Simulation summary

DD-RSH-CAM+SOC run on monoclinic Hf₃SnO₈ (space group C2/m) finished: calculated electronic band gap = 5.91 eV
vdW-DF3-opt1 run on Nb4MoSi (space group Cmmm) finished: V/N = 16.5 A^3/atom